Simulation summary

At the r2SCAN level, InGa3N4 (I-42m) shows a softest optical mode frequency at q = 0 (negative if unstable) of 164.0 cm⁻¹, an average high-frequency dielectric constant of 6.115 and a n_avg (long-wavelength limit, mean over directions) of 2.473.

According to AM05, Mg2AgGaTe4 (I-42m) has a softest optical mode frequency at q = 0 (negative if unstable) of 38.66 cm⁻¹.

At the HSE06 level, Ti4Ga3Hg (I4/mmm) (lattice fixed to that of Ti4Cu3Hg) shows a softest optical mode frequency at q = 0 (negative if unstable) of 106.0 cm⁻¹.

According to PBEsol, Hf2TiSiO8 (Cmm2) has a softest optical mode frequency at q = 0 (negative if unstable) of 41.27 cm⁻¹.